r2SCAN run on HfPt5Al in P4/mmm, tetragonal, (111) facet finished: work function = 4.90 eV
r2SCAN run on NiCd4 in Im-3m, cubic, (110) facet, spin polarization neglected finished: work function = 3.94 eV
r2SCAN run on BaPdAs in P6_3/mmc, hexagonal, (10-13) facet finished: work function = 3.01 eV
r2SCAN run on Li6CuAl2 in R-3m, rhombohedral, (21-31) facet finished: work function = 2.96 eV
r2SCAN run on Zr3Ni in I-42m, (110) surface finished: work function = 3.54 eV
r2SCAN run on SrPtSb in P-6m2, hexagonal, (11-21) facet finished: work function = 3.68 eV
r2SCAN run on Sc5MgCu4 in P4/m, tetragonal, (201) facet finished: work function = 3.58 eV
r2SCAN run on TiBeSi in Pnma, (101) surface finished: work function = 4.88 eV